DFT results

* alpha-alumina, fluorine atom occupying an oxygen lattice site neighboring an oxygen vacancy, charge +1, atom: Al with 4 O at 1.85 to 2.04 Å and 1 F at 1.99 Å, 1.7 Å from the defect: HSE06 ΔSCF on r²SCAN geometries (remark: such values missed their lab check, which had only other elements) core-level Al 2p binding-energy shift (relative to the perfect crystal) 0.17 eV
* near-surface N out-diffusion in Pt(111), N coverage 4.2 atoms/nm² (2 per cell), most weakly bound atom moving from its most stable subsurface site (depth ≤ 2.15 Å) to its most stable surface site, the rest staying adsorbed: rev-vdW-DF2 + harmonic transition-state theory (remark: not checked against measurements) log10 of the rate constant in s⁻¹ (200 °C) 10.5, log10 of the rate constant in s⁻¹ (300 °C) 11.0, log10 of the rate constant in s⁻¹ (400 °C) 11.3